When PdNi2AgSn2 (space group Cmmm) (+1.6% biaxial strain in the (100) plane) is calculated with r2SCAN meta-GGA, the average DOS within approximately ±0.2 eV of the Fermi level is 0.491 states/eV per atom, the energy relative to the unstrained structure is 4.054 meV/atom and the average in-plane normal stress (+ tensile, − compressive) is 2.350 GPa. We ran BEEF-vdW on GeTa3C3Sn (space group Amm2) and found that its average DOS within approximately ±0.2 eV of the Fermi level is 0.398 states/eV per atom. We ran DFT-LDA on Cu2W (space group P6/mmm) (same cell size and shape as TiCu2) and found that its average DOS within approximately ±0.2 eV of the Fermi level is 0.814 states/eV per atom. We ran DFT-LDA on CuPdScGe2 (space group I-4m2) and found that its average DOS within approximately ±0.2 eV of the Fermi level is 0.356 states/eV per atom. We ran HSE06 hybrid DFT on SnSr2BaC (space group P4/mmm) and found that its average DOS within approximately ±0.2 eV of the Fermi level is 0.443 states/eV per atom, its G_Hill is 30.01 GPa, its Young's modulus E in the Hill approximation is 70.68 GPa, its single-crystal elastic constant C11 is 76.99 GPa, its single-crystal elastic constant C12 is 16.67 GPa and its single-crystal elastic constant C13 is 13.27 GPa. We ran optB86b-vdW on TaTiSi2 (space group Pmc2_1) and found that its average DOS within approximately ±0.2 eV of the Fermi level is 0.534 states/eV per atom. We ran SCAN on Sr2MgZn (space group P4/mmm) and found that its average DOS within approximately ±0.2 eV of the Fermi level is 0.750 states/eV per atom and its Fermi-surface average of v_F is 4.483 10⁵ m/s. When Pd2VCd (space group P4/mmm) is calculated with WC, the average DOS within approximately ±0.2 eV of the Fermi level is 0.748 states/eV per atom and the Fermi-surface average of v_F is 3.943 10⁵ m/s.